In experiments on Ge (Fd-3m), the defect level above the valence band is 0.25 eV (for Co, deep acceptor) and the defect level below the conduction band is 0.31 eV (for Co, acceptor). At the DD-RSH-CAM level, a Co substitutional (Co_Ge) in diamond-cubic germanium (remark: an unsure finite-size correction; spin-orbit coupling matters here, and is left out; may be too deep; less sure for a partly filled d or f shell; this method missed its lab check) shows a (0/-1) charge transition level above the VBM of 0.06 eV and a (0/-1) charge transition level below the CBM of 0.66 eV.
At the r2SCAN+rVV10 on r2SCAN geometries level, one impact of a neutral 5 eV Cl atom on rearranged form of amorphous SiO2 with F (incident along the normal, aimed at a point 0.1 Å from the highest Si atom, on a line that passes 0.89 Å from F 0.8 Å above the top and 0.10 Å from Si 0.4 Å below the top, slab at 0 K, at the moment of the greatest force on the projectile) (remark: not checked against measurements; one trajectory, not a mean; a learned potential made the glass) shows a potential energy U, with U = 0 for the slab at rest and the projectile infinitely far away of 1.54 eV.
At the PBE0-D3(BJ)/SMD//B3LYP-D4 level, the Ga-O bond-breaking reaction in aqueous etching of Ga silicate by the F⁻ ion (cluster model Ga(OH)2(H2O)-OSi(OH)3) (3 further explicit waters, etchant at 1 mol/L, a path on which the metal first binds the new group) (remark: this method missed its lab check; includes the metal's uptake of water; the metal may hold too few waters; forms with a further bridge, which can be much lower, were left out) shows a free energy of the product complex with respect to the isolated reactants at 25 °C of -23.0 kJ/mol.
According to ωB97M-V//ωB97X-D3(BJ), the gas-phase dissociative ionization e⁻ + BCl2(PH3) → BCl2 + PH3⁺ + 2 e⁻ (remark: not checked against measurements) has a minimum energy thermochemically required for the reaction at 0 K of 10.68 eV.
At the optB88-vdW//rev-vdW-DF2 level, the surface reaction SiH2Cl2* → SiH2Cl* + Cl* on the Si-terminated PtSi(011) surface (axes b < a < c) (remark: not checked against measurements) shows a reaction energy at infinite separation of the adsorbed species of -1.27 eV.
At the LAK on r2SCAN geometries level, an H atom (neighbours Ga at 1.61 Å (which has 3 O), In at 2.32 Å (5 O), In at 2.34 Å (4 O); nearest O at 2.71 and 2.82 Å) at an O vacancy holding two H (charge 0; as two H on metals; the missing O was bonded to 2 In and 1 Ga; nearest metals Ga at 1.9 Å, In at 2.1 Å, In at 2.2 Å, Ga at 3.6 Å and In at 3.7 Å) in amorphous indium-gallium oxide (1:1 In:Ga) (remark: such values missed their lab check, which had only other elements; a learned potential made the glass) shows a NQCC C_Q for ²H of 0.074 MHz and an asymmetry η_Q of the quadrupole coupling tensor of 0.22.
According to LDA, a bilayer of α-In2Se3-type In2S3 (fourfold side up) on α-In2Se3-type In2S3 (fourfold side down) in AbBcA BaCcB stacking (sites lettered from the bottom, anions in capitals, in an applied vertical field D/ε0, positive upward, atoms held fixed, steps are vacuum above minus below, without the applied field's own drop) (remark: not checked against measurements) has an electrostatic potential difference at -2 V/nm (above minus below, excluding the applied field's own drop) of -3137.5 mV, an electrostatic potential difference at -1 V/nm (above minus below, excluding the applied field's own drop) of -1559.6 mV, an electrostatic potential difference at -0.4 V/nm (above minus below, excluding the applied field's own drop) of -613.3 mV, an electrostatic potential difference at 0 V/nm (above minus below, excluding the applied field's own drop) of 17.5 mV, an electrostatic potential difference at 0.4 V/nm (above minus below, excluding the applied field's own drop) of 648.5 mV and an electrostatic potential difference at 1 V/nm (above minus below, excluding the applied field's own drop) of 1594.9 mV.
According to r2SCAN+rVV10, a free-standing HfO2 slab (parent phase: polar orthorhombic Pca21, orientation: (100), cation layers: 6) (polar axis c, 1×2 cell, bare, doped with 2 Al for Hf and 1 O vacancy per 51 Å² cell, dopants in the second cation layer) (remark: not checked against measurements; the doped film is only metastable) has a solution energy relative to corundum and monoclinic HfO2 of 0.812 eV per Al and a ΔE_vac(doped) − ΔE_vac(undoped) with ΔE_vac taken as dopant-side face minus far face of -0.08 eV.
According to DD-r2SCAN, a substitutional As impurity at the O site (As_O) in baddeleyite-type hafnium oxide (on the O site with 4 Hf neighbours at a mean 2.20 Å, net spin 0 μB at charge +5 and 1 μB at charge +4, in a metastable form at charge +5) (remark: it has rearranged away from the named sites; one charge is never the lowest (negative U); an unsure charge correction; the host also self-traps holes; such barriers missed their lab check, and real ones can be far lower) has a classical hole capture barrier at charge +4 from the configuration coordinate diagram of 0.03 eV and a Marcus hole-capture barrier, q = +4 of 0.02 eV.
According to RPBE on r2SCAN geometries, Rh on Pd's site in amorphous Pd80Si20 (mean over sites) (remark: not checked against measurements; a learned potential made the glass; some hops end in hardly any well; other atoms move most in some hops; some hops don't start from their lowest state; sites were chosen for an easy hop of the host's atom) has an E_m (hop into adjacent Pd vacancy) of 0.26 eV.
According to RPBE//rev-vdW-DF2, the reaction AlBr* + H* → Al* + HBr* on Al-terminated Al3Ta(110) (remark: the surface itself rearranges; only an estimate, as no saddle converged) has an energy barrier measured from the isolated adsorbed reactants of 1.03 eV.
At the PBEsol on r2SCAN+rVV10 geometries level, the 6-cation-layer free-standing (0001) slab of hexagonal wurtzite ZnO (P63mc) (2×2 cell, with 2 × (NH2⁻ added on the positive face and H⁺ added on the negative face) per 36 Å² cell) (remark: not checked against measurements; sensitive to the arrangement of H) shows a vacuum level difference between the polar faces (positive minus negative) of -0.20 eV.
According to DD-r2SCAN, Li on Zn's site next to a vacancy of O in InGaZnO4 [P2/m] (with its cations ordered, on the O site with 3 In + 1 Zn neighbours at a mean 2.12 Å, net spin 1 μB at charge 0 and 0 μB at charge -1) (remark: one charge is never the lowest (negative U); such barriers missed their lab check, and real ones can be far lower) has a classical barrier to electron trapping by the defect in charge state 0, from configuration-coordinate curves of 0.03 eV, an E_b (Marcus), electron capture, q = 0 of 0.04 eV, a classical hole capture barrier at charge -1 from the configuration coordinate diagram of 1.65 eV and a Marcus hole-capture barrier, q = -1 of 1.73 eV.
According to RPBE//rev-vdW-DF2, the reaction chd* → cyclo[CH2CHCHCHCHCH]* + H* on N/Ti-terminated TiN(100) (chd: 1,3-cyclohexadiene) has a TS energy vs. gas-phase reactant of 1.67 eV.
At the ωB97M-V//ωB97X-D3(BJ) level, the gas-phase dissociation RuCl2(OH)⁺ → RuCl(OH) + Cl⁺ (remark: not checked against measurements) shows a dissociation energy D_0 of 6.29 eV.
According to r2SCAN, diffusion of In-site Mg via In vacancies in cubic indium oxide (path: the lowest for long-range travel, charge -4) (remark: the pair may not be bound; not checked against measurements) has a migration barrier of 2.01 eV.